[HSE06+D3(BJ)] trigonal ordered Mg₀.₅Zn₀.₅O (P3m1), (112̄0)-oriented surface, 4.9 Å film: calculated band gap = 3.76 eV [experiment: Mg0.5Zn0.5O (alloy): band gap = 4.5 eV (film, metastable solid solution)]
[r2SCAN+D3(BJ)] tetragonal GaAl₂As₃ (I4̄m2), (100)-oriented surface, 6.0 Å film: calculated band gap = 0.51 eV